{"compound": "near-interfacial V_O in an amorphous SiO2/InGaZnO4 bilayer, both layers amorphous", "system": "z = 6.3 Å into a-InGaZnO4 (z = 0 at interface 2), bonding neighbors: 2 In, 2 Zn", "method": "HISS", "remark": "one site in one model; shallow levels aren't counted; a lower structure may be missing", "equilibrium charge state over the entire bandgap of amorphous InGaZnO4 [e]": 2}
{"compound": "an O vacancy with added H and F near the interface of amorphous Al2O3 on amorphous InGaZnO4", "system": "0.2 Å into the amorphous InGaZnO4 from interface 1", "method": "DFT (r2SCAN)", "remark": "one site in one model; shallow levels aren't counted", "equilibrium charge state over the entire bandgap of amorphous InGaZnO4 [e]": 2}